Compound; Symmetry; Method; Total magnetic moment per atom [Bohr magnetons per atom]
TlBa2CuO5; P4/mmm; r2SCAN; 0.04